Task: estimate the MACE-MPA-0 (machine-learned potential) result for monoclinic Hf₂GeSiO₈ (#6) (remark: without LO-TO splitting).
Answer: highest Γ-point phonon frequency 815 cm^-1

Q: What does PBEsol give for Ta5NbC6 (C2/m) (+0.8% uniaxial strain along [100])?
A: The average DOS within approximately ±0.4 eV of the Fermi level is 0.315 states/eV per atom, the strain energy per atom is 0.960 meV/atom and the axial stress under uniaxial loading (tensile positive) is 3.807 GPa.

Task: estimate the rev-vdW-DF2 result for tetragonal MgGeO₂ (#129) (remark: without LO-TO splitting).
Answer: highest Γ-point phonon frequency 728 cm^-1

Q: What does PET-OMat-S (machine-learned potential) give for monoclinic CoNiO₂ (#10) (+2.4% (100) biaxial strain)?
A: The volume is 9.9 Å^3/atom.

Task: estimate the rigid-ion Morse (force field) result for orthorhombic ordered Ge₀.₇₅Si₀.₂₅O₂ (#65) (+0.5% (100) biaxial strain).
Answer: strain energy per atom 0.855 meV/atom and direction-averaged in-plane stress σip (positive for tension) 2.975 GPa

Q: What does HSE06@PBE give for CsRbPb2Br6 (P4/mmm)?
A: The calculated Eg (direct) is 2.123 eV.

Q: What does TPSS give for a sheet of In3GaTe4?
A: The electron effective mass is 0.17 m0.

Q: What does PBE give for tetragonal Ba₂ScTaO₆ (#123) (-2.4% (001) biaxial strain)?
A: The lowest Γ-point phonon frequency excluding acoustic modes (imaginary reported as negative) is 83.39 cm^-1.

Task: estimate the PBEsol result for cubic K₃CrF₆ (#225).
Answer: net magnetic moment μ 0.30 μ_B/atom

Q: What does RPBE give for cubic MoCu₂Al (#216)?
A: The formation energy from the elements is 0.17 eV atom⁻¹.

Q: What does rev-vdW-DF2 give for hexagonal TaWSe₂Te₂ (#187) (at a pressure of 2 GPa)?
A: The volume is 22.6 Å^3/atom.

Task: estimate the rev-vdW-DF2 result for trigonal WPtSe₄ (#156).
Answer: average DOS within approximately ±0.2 eV of the Fermi level 0.187 states/eV per atom

Q: What does revPBE+D3(BJ) give for vacancy-ordered double perovskite Rb2TeCl6 (Fm-3m)?
A: The lowest Γ-point phonon frequency excluding acoustic modes (imaginary reported as negative) is 21.74 cm^-1, the one-third of the trace of the high-frequency dielectric tensor is 3.235, the n∞ (orientational average) is 1.798 and the refractive index difference ne − no is 0.000.
Experimentally, it has a refractive index of 1.867 (K2PtCl6 type, at 589 nm).

Q: What does PBE give for orthorhombic CaMgAsBr (#25) (remark: doubtful)?
A: The hole conductivity effective mass (directional harmonic mean) is 1.822 m0.

Q: What does PBEsol give for tetragonal Fe₇IrMnNi₅ (#99) (remark: doubtful)?
A: The average DOS within approximately ±0.4 eV of the Fermi level is 0.985 states/eV per atom, the DOS spin polarization near EF is -20.49 % and the highest spin moment of any atom is 2.592 Bohr magnetons.

Q: What does PBEsol give for tetragonal Pb₂PdHgO₄ (#123) (cell parameters taken from Ba₂PdHgO₄)?
A: The calculated bandgap is 0.00 eV.